First-principles data

[PBEsol on HSE06 geometries] monoclinic HfO2 in P21/c, Nb on Hf's site next to interstitial O, charge 0, spin 1/2, about C1 symmetry, nucleus: O with 2 O at 2.03 to 2.28 Å and 3 Hf at 2.11 to 2.35 Å, part of the defect and with the most spin (remark: this charge is never the stable one): isotropic part of the ¹⁷O hyperfine tensor = -37.6 MHz, electron–nuclear dipolar coupling constant T for ¹⁷O (A∥ = A_iso + 2T) = -83.4 MHz, CQ(¹⁷O) = -7.00 MHz, net spin within the atom's Voronoi cell = 0.525 electrons